ordered Ta₀.₅Nb₀.₅SeSI₂, ultrathin sheet; r²SCAN (remark: doubtful: it includes the strain energy of another functional's geometry); mixing energy relative to isostructural NbSeSI₂ and TaSeSI₂ sheets: -1.701 meV per atom